Calculated properties

compound & functional & remark & ΔG_ads (harmonic approximation, 200 °C, 10 Pa) [eV] & ΔG_ads (harmonic approximation, 300 °C, 10 Pa) [eV] & ΔG_ads (harmonic approximation, 400 °C, 10 Pa) [eV] \\
\hline
N2 on the mixed aluminum/rhodium-terminated RhAl (110) surface & optB88-vdW//rev-vdW-DF2 & the same calculation in rev-vdW-DF2 missed its lab check on binding energies & 0.57 & 0.79 & 1.00 \\
(CH3)2NNH2 adsorbed on the N-terminated (10-11) surface of ε-TaN & rev-vdW-DF2 & this method missed its lab check on binding energies & -0.66 & -0.39 & -0.11 \\